DFT results

With HSE06+D3(BJ), we obtain for a complex of one sulfur vacancy and 2 hydrogen atoms near the interface of amorphous HfO2 on single-layer WS2 (at a depth of 1.5 Å in single-layer WS2 from interface 1) (remark: one site in one model; not checked against measurements) a binding energy (positive if bound) relative to 2 separate atoms of interstitial H 0.4 Å into the monolayer WS2 (Fermi level at the CBM of monolayer WS2) of 0.55 eV.